* palladium(II) selenide (#84): r²SCAN+rVV10 density 7.78 g/cm³, energy above competing phases -15 meV/atom, cohesive energy 3.95 eV/atom, states at Fermi level 0.05 per eV per atom [measured: density 7.8 g/cm³]
* Sr3Nb2O8 (R-3): r²SCAN+rVV10 density 4.79 g/cm³, energy above competing phases 69 meV/atom, cohesive energy 6.44 eV/atom
* Ga5As3Se3 (#8): r²SCAN+rVV10 density 5.21 g/cm³, energy above competing phases 15 meV/atom, cohesive energy 3.49 eV/atom
* zirconium oxide Zr5O2 (#15): r²SCAN density 6.77 g/cm³, energy above competing phases 6 meV/atom, cohesive energy 6.58 eV/atom, states at Fermi level 0.34 per eV per atom
* Mg2In2TeS4 (#164): HSE06+D3 density 4.24 g/cm³, energy above competing phases 124 meV/atom
* strontium americium titanium oxide Sr2AmTiO6 (#123): r²SCAN density 6.61 g/cm³, energy above competing phases 142 meV/atom, cohesive energy 5.89 eV/atom
* MgHg2Se3 (Imm2): r²SCAN+rVV10 density 6.56 g/cm³, energy above competing phases 34 meV/atom, cohesive energy 2.51 eV/atom
* Co3Sb4O6F6 (#146): r²SCAN+U+rVV10 density 5.41 g/cm³, energy above competing phases -8 meV/atom